Simulation summary

Within HSE, an O vacancy with added 2 H near the interface of amorphous Al2O3 on amorphous InGaZnO4 (1.6 Å into the amorphous InGaZnO4 from interface 2) (remark: one site in one model; shallow levels aren't counted; the passivant doesn't stay bonded at the defect; a nearby site is lower; a lower state of another sort isn't counted; includes a wider rearrangement of the stack) is found to have a stable charge state at the VBM of amorphous InGaZnO4 of 4 e and a stable charge state at the CBM of amorphous InGaZnO4 of 2 e.

Within PBE0-D3(BJ)//ωB97X-D3(BJ), electron-impact ion-pair formation from gas-phase (CF3CO)2O producing CF3CO2⁻ and CF3CO⁺ (parent molecule: trifluoroacetic anhydride) (remark: not checked against measurements) is found to have a 0 K thermochemical threshold energy of 8.21 eV.

The reaction SiH2Cl2(g) → SiHCl2* + H* (dissociative adsorption; SiHCl2 goes to the C atom and H to the Si atom) at an atom of a step's edge and a top atom bonded to it (bare C and bare Si) on 4H-polytype SiC, (0001) surface with bilayer steps, remaining dangling bonds terminated by H (2.62 nm² simulation cell) was studied in HSE06-D3(BJ)//r²SCAN+rVV10 (remark: not checked against measurements), where its E_ads of the unreacted molecule (negative = bound) equals -0.83 eV and its product energy referenced to the separated reactants equals -2.94 eV.

gaseous ZrCl3(OEt)⁻ (doublet, anion of: trichloro(ethoxo)zirconium) was studied in ωB97X-D3(BJ), where its center–ligand internuclear distance R(Zr–Cl) equals 2.456 Å, its Zr–O separation equals 1.953 Å, its minimum Cl-Zr-Cl angle equals 96 °, its widest angle at zirconium between two Zr–Cl bonds equals 136 °, its min ∠Cl-Zr-O equals 97 ° and its maximum bond angle θ(Cl-Zr-O) equals 137 °.